At the HSE06 level, a •N≡Ga3 dangling bond with an added F, near the interface of Al2O3 on GaN(0001) (1.3 Å into the GaN from interface 2, the N face, (000-1), of GaN against Al2O3) (remark: one site in one model; the site was built around H, so may be tight; a lower structure may be missing; the passivant doesn't stay bonded at the defect; the defect moves or rebonds away from this site; its depth differs with its charge; not checked against measurements) shows a ΔE_b (positive if bound) with respect to F_i 5.1 Å deep in the GaN, E_F = E_CBM(GaN) of 1.83 eV.